Calculations on an ultrathin sheet of Bi₂GaSbS₆ with RPBE (remark: doubtful: it includes the strain energy of another functional's geometry) yield a mixing energy relative to isostructural BiSbS₃ and BiGaS₃ sheets of 19.65 meV per atom.